DFT results

Q: What does PBEsol give for Ba2O6TiZr (P4/mmm) (+3% [001] uniaxial strain) (remark: doubtful)?
A: The hole eff. mass (directional harmonic avg.) is 1.417 m_e.

Task: estimate the LDA result for Mo2SSe7Sn2 (P3m1) (+0.8% equibiaxial strain in (11-20)).
Answer: D(E) averaged from about 0.4 eV below to about 0.4 eV above EF 0.387 states/eV per atom

Task: estimate the PBEsol result for AuCuGe2Zn2 (R3m) (-3% [0001] uniaxial strain).
Answer: strain averaged over the two transverse directions 1.180 %

Task: estimate the PBEsol result for ordered Ge0.25Si0.75O2 (Cmmm) (shear strain of +2.25% between the [010] and [001] directions).
Answer: average nearest-neighbor distance ⟨dNN⟩ 1.774 angstrom, shortest Ge nearest-neighbour distance 1.860 angstrom and longest Ge bond length in the first coordination shell 1.899 angstrom